Calculations on SnOs₄Nb₄Sb₃ [#215] with DFT-r2SCAN yield a volume of 19.9 Å³/atom.
Calculations on CdCaRb₂F₆ [#26] with DFT-r2SCAN yield a calculated density of 4.19 g/cm^3, an energy above the lowest-energy combination of other phases of -1 meV/atom and a cohesive energy per atom of 4.21 eV per atom.
With r2SCAN+rVV10, we obtain for Pu₂Ba₂KO₆F [#36] a calculated density of 7.12 g/cm^3, an energy above the lowest-energy combination of other phases of 104 meV/atom and a cohesive energy per atom of 5.78 eV per atom.
With DFT-HSE06, we obtain for Ag₂SiSe₃ [#44] a calculated smallest valence-to-conduction band separation at the same k-point of 0.68 eV and a calculated band-gap energy (incl. SOC) of 0.59 eV.
Calculations on W₁₀Pb₉BaO₄₀ [#82] with DFT-r2SCAN yield a calculated density of 8.14 g/cm^3, an energy above the lowest-energy combination of other phases of 2 meV/atom and a cohesive energy per atom of 5.84 eV per atom.
Calculations on Zn₂Ca₅Sr₂As₂Se₆ [#164] with r2SCAN+rVV10 yield a volume of 25.2 Å³/atom.
With TASK, we obtain for Dy₂O₃ [#206] (remark: 4f levels left out) a calculated min. direct gap minus E_g (TASK mGGA) of 0.03 eV.
With DFT-r2SCAN, we obtain for Cu₃TmI₃Cl₃ [#157] (remark: 4f levels left out) a calculated E_g of 0.59 eV.
Calculations on TbCu2Al [Fm-3m] with DFT-PBEsol (remark: 4f moments left out) yield a magnetic moment per atom of 0.00 μB/atom.
Calculations on AlPt₆Co₃Nb₂₀ [#6] with DFT-r2SCAN (remark: the magnetic order is undecided) yield a magnetic moment per atom of 0.05 μB/atom.
With r2SCAN+rVV10, we obtain for the (10-14) MoTeSe surface [#187] (remark: may be polar) a surface energy of 0.84 J m-2.
With DFT-PBEsol, we obtain for TaTbPr₂N₄ [#15] an enthalpy of formation of -1.47 eV per atom.
Calculations on Na₃Ge₃TaSi₂O₁₄ [#1] with DFT-HSE06 yield a calculated smallest valence-to-conduction band separation at the same k-point of 4.93 eV and a calculated band-gap energy (incl. SOC) of 4.91 eV.
Calculations on Ga₈ZnNi₉ [#162] with DFT-r2SCAN yield a compression modulus of 174 GPa.
Calculations on Ti₄Sc₂N₅ [#12] with DFT-r2SCAN yield a calculated E_g of 0.00 eV.
Calculations on Ti2Pd2Pt [Cmcm] with DFT-r2SCAN yield a calculated density of 10.89 g/cm^3, an energy above the lowest-energy combination of other phases of 2 meV/atom, a cohesive energy per atom of 5.44 eV per atom and a DOS at the Fermi level of 0.60 per eV per atom.
Calculations on the (013) surface of WFeSi [Pnma] with DFT-r2SCAN yield a surface energy of 2.37 J m-2.
With DFT-r2SCAN, we obtain for Al₂Ga₄AuAg₂Li₃O₁₂ [#63] a magnetic moment per atom of 0.00 μB/atom.
Calculations on Ti₉Sc₄C₁₁ [#166] with DFT-r2SCAN yield a calculated density of 4.35 g/cm^3, an energy above the lowest-energy combination of other phases of 27 meV/atom, a cohesive energy per atom of 6.77 eV per atom and a DOS at the Fermi level of 0.25 per eV per atom.
With DFT-r2SCAN, we obtain for Al₂SrO₄ [#5] an enthalpy of formation of -3.32 eV per atom. When Al2SrO4 (P21) is measured, the formation enthalpy is -3.463 eV/atom (298 K).
With DFT-r2SCAN, we obtain for the (001) SrBaGe surface [#62] a molecular NH₃ adsorption energy (DFT, r2SCAN) of -0.69 eV.
Calculations on KNbSe2 [Cm] with r2SCAN+rVV10 yield a compression modulus of 56 GPa.
Calculations on Al₄Nb₄Si₂C₉ [#164] with DFT-PBEsol yield a shear modulus of 153 GPa and a Young modulus of 377 GPa.
Calculations on BiAl₂Ti₄ [#139] with DFT-r2SCAN yield a shear modulus of 40 GPa and a Young modulus of 107 GPa.